r²SCAN+rVV10 gives the (11-20) surface plane of WC-type niobium nitride (thickness t = 11.7 Å) an E_surf of 3.53 J/m^2.